Calculated properties

- InScN2 (P3m1), external pressure of 6 GPa: PBEsol εs 13